Computed values

According to r2SCAN meta-GGA, Rb3GdBr6 (space group C2) has a bulk modulus of 7 GPa.
According to HSE06, as a correction to r2SCAN+rVV10, a tetragonal KInTe$_2$(100) slab (space group I4/mcm) (remark: about 2.2 eV less on a face of like energy) has an ionisation energy by HSE06 of 5.74 eV and an electron affinity by HSE06 at the most stable face of 4.02 eV.
At the r2SCAN meta-GGA level, triclinic NaNd(SeO$_4$)$_2$ (space group P$\bar{1}$) shows a shear modulus of 26 GPa and a Young's modulus of 67 GPa.
At the r2SCAN meta-GGA level, a v$_\text{Y}$[0] center in rhombohedral Y$_3$VCo$_8$ (space group R3m) (in the yttrium-rich limit) shows a formation energy of 1.54 eV.
According to r2SCAN+rVV10, a V$_\text{Te}$[0] center in trigonal Bi$_2$SbTe$_3$ (space group P$\bar{3}$m1) (in the tellurium-rich limit) has a formation energy of 1.77 eV.
According to r2SCAN meta-GGA, cubic Yb$_2$O$_3$ (space group Ia$\bar{3}$) has a formation energy of -3.47 eV per atom. When it is measured, the formation enthalpy is -1816 kJ/mol (298 K).
At the r2SCAN+rVV10 level, hexagonal PbNbSe$_2$ (space group P6$_3$/mmc) shows a bulk modulus of 67 GPa.
At the HSE06 hybrid DFT level, monoclinic Sc$_2$SnO$_5$ (space group C2/c) (remark: without LO-TO splitting) shows a highest zone-center phonon frequency of 778 cm⁻¹.